{"formula": "C₄H₆AgN₃", "sg": "Pna2₁", "xc": "r2SCAN+rVV10", "n(H 1s) per atom summed over filled states": 0.7, "centroid of the occupied H 1s PDOS (E_VBM = 0) [eV]": -5.90}